Calculated properties

CsRbTeSe$_{3}$ (C2/m) by r2SCAN+rVV10 → formation energy -0.8 eV per atom
YHfGa$_{3}$ (Cmcm) by r2SCAN → formation energy -0.7 eV per atom
TlZnCrSe$_{3}$ (P2$_{1}$/m) by r2SCAN → formation energy -0.7 eV per atom
K$_{3}$NdBi$_{2}$Se$_{6}$ (C2/m) by r2SCAN+rVV10 → formation energy -1.3 eV per atom